Si(100)-(2×1) slab with one OH at the same end of every dimer in a row and one H at the opposite end, N atom (in a molecule with no bond to the surface; bonded to 2 C; accepting an H bond from O) of intact adsorbed imidazole, coverage 0.85 per nm² by r2SCAN on r2SCAN+rVV10 geometries (remark: the surface is metastable, as it has a lower form) → ground-state QTAIM charge of N -1.30 e, N Bader charge (core-hole state, incl. hole charge) -1.16 e, Bader electrons gained by the adsorbate upon core-hole creation (overestimates the charge transfer) 0.12